First-principles data

formula; symmetry; case; theory; result
La₃SbO₇; #63; -; r²SCAN; formation enthalpy -3.16 eV per atom
AgGaTeS; #9; point defect Li_Ga; r2SCAN+rVV10, against HSE06's band edges; "energy of the defect's acceptor level (E_VBM = 0) 0.06 eV; trap depth of the deepest defect level, relative to the nearest band edge 0.79 eV"
Os₃AlSi₂; #123; -; r²SCAN; formation enthalpy -0.43 eV per atom
ordered Zr₁₃.₅Ti₀.₅Te₁₃; #187; -; r²SCAN; average volume per atom 24.3 Å^3/atom
KAgSn; I4/mmm; -; r2SCAN+rVV10; average volume per atom 30.2 Å^3/atom
CaLa₁₁In₈Ga₁₂O₄₈; #22; -; r2SCANh; average volume per atom 13.5 Å^3/atom
Sc5CN4; I4/m; -; r²SCAN; "surface energy γ of the lowest-energy face in its most stable termination 0.89 J/m^2; WF of the most easily formed facet in its most stable termination 3.63 eV"
Zn8TeSe7; F-43m; -; the study of doping limits (r2SCAN, against HSE06's band edges); "n-type pinning energy below the CBM -0.19 eV; p-type Fermi level limit above Ev -0.32 eV"
2H-gallium arsenide; -; -; HSE06; total magnetic moment per atom 0.00 μB per atom
CoTh3Te2; Cmcm; (111) surface; r²SCAN; WF 3.05 eV
delafossite copper aluminum oxide; #166; point defect Coᵢ; r2SCAN, against HSE06's band edges; "donor level below the CBM 0.79 eV; trap depth of the deepest defect level, relative to the nearest band edge 0.88 eV"
BiInTe; P21/m; -; r2SCAN+rVV10; "rigidity modulus 15 GPa; modulus of elasticity 38 GPa"
MgCu₄In (100) surface; #216; -; PET-MAD; ΔE_ads of undissociated H₂O (relaxed and computed with an ML potential) -0.95 eV
Hf₉W₄Se; #194; -; r²SCAN; "elongation of the equilibrium crystal shape 1.28; flatness of the equilibrium crystal habit 1; Wulff area ratio A_{hkl}/A_total for the dominant form 43 %; mean surface energy of the equilibrium morphology 2.00 J/m^2; formation energy of a 5 nm nanoparticle 0.057 eV per atom; Wulff crystal sphericity 0.95"
Ca5Ge3O; I4/mcm; -; r²SCAN; total magnetic moment per atom 0.00 μB per atom
C2N2; Pbca; scheme: MBD, parts: molecules; HSE06 without dispersion (on r2SCAN+rVV10's structures); lattice energy E_latt at the HSE06 level with no dispersion term 7.5 kJ/mol
AgTi₆S₁₂; #162; -; r2SCAN+rVV10; "mass density 3.55 g/cm³; cohesive energy of the solid 5.09 eV per atom; Fermi-level density of states 0.337 per eV per atom"
Ba₂W₂N₅; #14; -; HSE06; calculated E_gap 0.00 eV
LiMg₃Ga₈; #156; -; r²SCAN; "mass density 4.84 g/cm³; energy relative to competing phases 109 meV per atom; cohesive energy of the solid 2.53 eV per atom; Fermi-level density of states 0.36 per eV per atom"
KLi3Al4Se6; C2/m; (001) surface; r2SCAN+rVV10; surface energy 0.45 J/m^2
ordered ZrGe₀.₈₇₅Si₀.₁₂₅O₄; #82; -; HSE06; average volume per atom 10.3 Å^3/atom
ErMnGe (112) surface; #62; -; r²SCAN; surface energy 1.33 J/m^2
Ti₃O₄; #139; -; PBEsol; "rigidity modulus 129 GPa; modulus of elasticity 326 GPa"
Bi₂O₂S (bismuth oxysulfide); #58; point defect Ti_Bi; r2SCAN, against HSE06's band edges; trap depth of the deepest defect level, relative to the nearest band edge 0.59 eV
Au₃Sb (111) surface; #59; -; r²SCAN; surface energy 0.49 J/m^2
orthorhombic yttrium tungstate; -; -; HSE06; calculated minimum direct energy gap 6.23 eV
Nb₅W₄; #139; -; r²SCAN; average volume per atom 16.9 Å^3/atom
Sr₇Cu₈CoO₁₆; #1; -; r2SCAN+U; formation enthalpy -1.81 eV per atom
L12 FePd3; Pm-3m; (111) surface; RPA, on RPBE's structures; E_ads(H) from the RPA -0.50 eV
HfZr₃N (211) surface; #31; -; r²SCAN; surface energy 1.91 J/m^2
NaSrHfSbO₆; #216; -; HSE06; calculated E_gap 5.50 eV
GaAl₂N₃; #8; carriers: holes; HSE06 with spin-orbit coupling where it matters, averaged at 300 K, over all directions; average effective mass of holes with the HSE06 hybrid functional 1.79 m_e